Computed values

compound & space group & functional & result \\
\hline
CuPSe & Pnma & OFR2 & electronic density of states near the Fermi level (within about 0.4 eV) 0.202 states/eV per atom \\
Sc2AsTe & C2/m & HSE03 & electronic density of states near the Fermi level (within about 0.4 eV) 0.388 states/eV per atom \\
HfZrSnSe5Te & Cm & DFT-PBEsol & electronic density of states near the Fermi level (within about 0.4 eV) 0.213 states/eV per atom \\
Sr2ZnAlIn2 & P1 & DFT-HSE06 & electronic density of states near the Fermi level (within about 0.4 eV) 0.322 states/eV per atom \\
Ti3TeSe & Cmcm & r²SCAN+D3(BJ) & electronic density of states near the Fermi level (within about 0.4 eV) 0.653 states/eV per atom; max. Γ phonon freq. (computed cell) 318.3 1/cm; E_mix (ref. Ti3Te2 and Ti3Se2, both I4/mmm) 9.343 meV per atom \\
Ti2VAlC2 & P3m1 & DFT-PBEsol & electronic density of states near the Fermi level (within about 0.4 eV) 0.369 states/eV per atom; Hill shear modulus 138.7 GPa; aggregate Young's modulus Y (VRH) 330.1 GPa; elastic stiffness constant C11 369.4 GPa; elastic stiffness constant C12 79.64 GPa; elastic stiffness constant C13 95.75 GPa \\
ScAlRu2 & Fm-3m & DFT-HSE06 & electronic density of states near the Fermi level (within about 0.4 eV) 0.670 states/eV per atom \\
La3P2 & C2/m & HSE12 & electronic density of states near the Fermi level (within about 0.4 eV) 0.478 states/eV per atom \\